Computed values

PdPtS2Se2, 2D slab, uniaxial strain of +1% parallel to the shortest primitive vector by PBE (remark: doubtful) → ionisation energy 5.70 eV
Cl4CsSc (space group P42/nmc) by PBEsol → a-axis lattice constant 7.112 angstrom, c lattice constant 8.778 angstrom, calculated density 2.391 g/cc, average nearest-neighbor distance ⟨dNN⟩ 2.524 angstrom